{"compound": "reaction Sc(Me-amd)Cp2* → Sc(CH3NC(CH3)NCH2)Cp2* + H* on Sc/Si-terminated ScSi(010) (axes c < a < b)", "system": "Me-amd: N,N'-dimethylacetamidinate", "method": "RPBE//rev-vdW-DF2", "remark": "this method puts whole depositions too far uphill; an adsorbate's ring lies on the surface, and has nearly left its metal", "ΔE of reaction with adsorbates at infinite separation [eV]": -0.18}